First-principles data

## (112̄0) ScZrPSe surface [R3m, rhombohedral], 7.3 Å slab
DFT-HSE06 results
calculated band gap: 0.0 eV

## La2PtAs [Cmcm], (010) surface, 11.8 Å film
DFT-r2SCAN results
mean distance to the closest neighbouring atom: 3.025 Å
slab thickness between the outermost nuclei: 8.917 Å
minimum interatomic distance: 2.992 Å